DFT results

free-standing (011) slab of polar orthorhombic (Pca21) ZrO₂ with 8 cation layers, polar axis c, at +1.5% biaxial strain, with 1 × (OH⁻ added on the positive face and H⁺ added on the negative face) per 39 Å² cell; LDA on r2SCAN+rVV10 geometries (remark: not checked against measurements; rough, as the bare film leaves this phase); energy of reaction of the pristine film with H₂O, per charge pair formed on its faces (negative if exothermic): -1.087 eV
slab model of the tetragonal HfO₂ (001) surface (P42/nmc, free-standing, 2 cation layers), indexed on a 3.6 × 3.6 × 5.2 Å cell, with 2 H2O taken up on each face per 25 Å² cell; r2SCAN on r2SCAN+rVV10 geometries (remark: the same calculation in r2SCAN+rVV10 missed its lab check; the film left that phase as it relaxed, and what it became depends on the search; the bare film was held to its symmetry); average adsorption energy E_ads per H₂O molecule, referenced to the clean slab (negative if favourable): -1.267 eV
free-standing (001) slab of polar orthorhombic (Pca21) Hf₀.₅Zr₀.₅O₂ with 6 cation layers, polar axis c, Hf and Zr in alternate planes, with 1 × (3 O replaced by 2 N) on each face per 26 Å² cell, faces named by its polarization as cut; LDA on r2SCAN+rVV10 geometries (remark: not checked against measurements; the film left that phase as it relaxed, and what it became depends on the search; rough, as the bare film leaves this phase); reaction energy ΔE of the bare slab with NH₃, giving off H₂O, per 3 O removed and 2 N incorporated (ΔE < 0 favourable): 5.244 eV